## the gas-phase reaction Rh2Cl2(PF3)4 → Rh2Cl2(PF3)3 + PF3
PBE0-D3(BJ) results
remark: not checked against measurements
enthalpy change for the reaction at 298 K: 212.0 kJ/mol
ΔS_rxn (298 K, 1 bar): 177 J/(mol K)

## A-type lanthanum oxide, Sc_La, lowest-energy configuration for each charge state
HSE06 results
remark: the supercell may bias an open shell's anisotropy; unreliable, as a carrier is only weakly bound; not checked against measurements
gradient of formation energy against tensile biaxial strain, (001) plane, charge -1, p-type limit (EF at VBM): 51 meV/%
dE_f/dε for uniaxial stress ∥ [100] (ε > 0 in tension, q = -1, EF = E_VBM, min. over orientations): -5 meV/%
maximum strain derivative of the defect formation energy over orientations, uniaxial tension along [100], charge state -1, Fermi level at the VBM: 15 meV/%

## vacancy-compensated Gd-doped Pca2₁ HfO2, Gd on 6.25% of cation sites and vacancies on 1.56% of O sites, (001) film, +1% biaxial strain, one Hf30Gd2O63 SQS
r2SCAN+rVV10 results
V per cation: 34.03 Å^3
average polar anion displacement relative to the fluorite structure: 0.265 angstrom
mean in-plane stress (tensile positive): 4.4 GPa

## aqueous cleavage of the Si-F bond of Si(OSiH3)3-F (a cluster model of fluorinated SiO2) by H3PO4, explicit solvation by 3 further H2O, 1 mol dm⁻³ etchant, by an associative mechanism
ωB97M-V/SMD//B3LYP-D4 results
remark: this method missed its lab check
electronic part (gas phase) of the Gibbs activation barrier at 25 °C: -83.8 kJ/mol
solvation part of ΔG_act (continuum model, T = 25 °C): 76.9 kJ/mol
zero-point energy contribution to the Gibbs free energy of activation at 25 °C: 9.8 kJ/mol
ΔH‡_thermal (25 °C, excl. ZPE): -8.2 kJ/mol
−TΔS contribution to ΔG‡ at 25 °C: 78.4 kJ/mol

## PdGe [Pnma], slip by [010] on (001), between atomic planes 0.98 Å apart, axes b < a < c
RPBE on r2SCAN geometries results
remark: not checked against measurements
γ_usf, relaxed parallel as well as perpendicular to the slip plane: 772 mJ/m²

## amorphous InGaZnO4 cooled from the melt at 270 K/ps, O atom (bonded to 2 In and 2 Zn at 1.98 to 2.13 Å), melt-quench model no. 4, without defects
LAK on r2SCAN geometries results
remark: such values missed their lab check; a learned potential made the glass
C_Q(¹⁷O): -1.25 MHz

## O vacancy near the interface of SiO2 on Si3N4, d = 0.2 Å into a-Si3N4 from interface 1, 2 Si nearest neighbors, EF − EV(a-Si3N4) = 0, O2-molecule chemical potential
HSE06 results
remark: one site in one model; the defect moves or rebonds away from this site; not converged with the cell's size; not checked against measurements
defect formation energy in charge state +2: 5.50 eV

## cleavage of the CoH–O bond in gas-phase Co(O)H
CCSD(T)//ωB97X-D3(BJ) results
remark: not checked against measurements; some of this molecule's thresholds have a large triples correction; spin-contaminated
D_0: 4.28 eV